Simulation summary

monoclinic Cr₂Lu₂C₃ (C2/m, no. 12) (+1.6% (100) biaxial strain) was studied in DFT (r2SCAN), where its computed VBM–CBM gap equals 0.00 eV.
Within MVS, tetragonal Cu₃Pd₄Ge (I4/mmm, no. 139) is found to have an electronic density of states near the Fermi level (within about 0.2 eV) of 0.306 states/eV per atom.